First-principles data

formula; space group; system; method; remark; net magnetic moment [μB/atom]
Al1 C2 Cr2 Ti1; P63/mmc; uniaxial [0001] strain of +2%, laterally clamped; DFT (PBEsol); -; 0.25
Mo1 Nb1 Pt6; P4/mmm; -; r2SCAN meta-GGA; -; 0.38
Fe2 Ni2 Pt3; C2/m; -; DFT (PBEsol); -; 1.15
ZrCrAs; Pnma; -; DFT (PBEsol); -; 0.00
As1 Er1 Pd1; F-43m; lattice parameters set to ErPdSb values; HSE06 hybrid DFT; -; 1.00
Hf1 V1; Pm-3m; ↑↑↓↓ spin order; DFT-LDA; -; 0.00
Cu1 O6 Ta1 V1; P-1; P-1 ordering, 33% unlike pairs; DFT (PBEsol); not the ground state; 0.11
Co1 Ni3 Ru6; P4mm; under biaxial strain of -3.6% in the (001) plane; vdW-DF-cx; -; 0.09
Fe1 Hf1 Sb1; P63mc; -; r2SCAN meta-GGA; -; 0.51
Pu2O2S; P-3m1; +0.8% uniaxial strain along [0001]; PBEsol+U+SOC; -; 1.83
Al4 Ir2 Mn1; R-3m; -; BEEF-vdW; -; 0.45
CaRhCoP2; I-4m2; at 16 GPa; r2SCAN-L; -; 0.13
Cr1 N1 V2; P63/mmc; lattice parameters set to Ti2CrN values; r2SCAN meta-GGA; doubtful; 0.44
N1 Ni8; Fm-3m; AFM stacking of FM (001) layers; TASK; -; 0.45
Ga1 Mg2 Ni1 O6; R3; +1% (0001) biaxial strain, out-of-plane dimension fixed; r2SCAN meta-GGA; -; 0.10
Ba1 Fe2 O6 Sr1; P4/mmm; -; OFR2; -; 0.73